Simulation summary

## N-Nb2O5 [C2/m], -3.6% biaxial strain in the (001) plane
r²SCAN+rVV10 results
electron effective mass m*: 0.87 mₑ
experiment: Nb2O5 (α): electron mass = 4 m_e (oxygen-deficient, n-type, Seebeck effect)

## In5AlP3Sb3 [Amm2]
PBEsol results
DOS near E_F (about ±0.4 eV): 0.366 states/eV per atom

## orthorhombic Cd5MgSe6 [No. 21]
r2SCAN results
cell volume per atom: 28.4 Å^3/atom

## orthorhombic SeTeZr [No. 24], +1% uniaxial strain along [010], other dimensions held
HSE06 results
mean nearest-neighbor separation: 2.604 Å
smallest first-neighbour distance of selenium: 2.530 Å
d_max from Se to its first coordination shell: 2.530 Å

## hexagonal Li2O4PbSn [No. 187]
PBEsol results
DOS near E_F (about ±0.2 eV): 0.150 states/eV per atom

## Sc2S2Se [R-3m]
PET-OMat-S+D3(BJ) (machine-learned potential) results
bulk modulus: 42 GPa

## tetragonal FeInZr2 [No. 123]
PET-OMat-S (machine-learned potential) results
lowest q = 0 optical phonon frequency ν_opt (minus sign if imaginary): 91.47 1/cm

## GaSH [P1]
rev-vdW-DF2 results
enthalpy of formation: -0.49 eV atom⁻¹

## antimony(III) selenide (Sb2Se3), freestanding sheet
PBEsol results
remark: doubtful: it relaxed to a cell whose proportions differ from the given one's by over 8%
ionisation energy: 5.16 eV

## orthorhombic lanthanum orthoferrite (LaFeO3) [No. 74]
PBEsol results
magnetization M: 0.57 μB per atom
experiment: LaFeO3 (orthorhombic perovskite, Pnma): saturation moment per atom = 0.0088 μB (single crystal, in a saturating field, weak ferromagnetic moment of canted antiferromagnet, bulk)

## cubic AlCo2Si [No. 225], spins alternating (001) planes
OFR2 results
cell volume per atom: 10.7 Å^3/atom

## Ru2CoNiAl4 [P4mm]
HSE06 results
cell volume per atom: 12.4 Å^3/atom

## tetragonal Cd2NiPd5 [No. 139]
PBEsol+SOC results
magnetization M: 0.13 μB per atom

## cubic xenon (Xe) [No. 225], at 2 GPa
rev-vdW-DF2 results
hole effective mass m_h* harmonically averaged over directions: 0.914 mₑ

## Pt3Ir2Co5 [P3m1], +2.25% biaxial strain in the (0001) plane
TM results
magnetization M: 1.07 μB per atom

## Y3MnAl3Ga2 [P-62m], on the lattice of Y3MnAl3Si2
PBEsol results
magnetization M: 0.29 μB per atom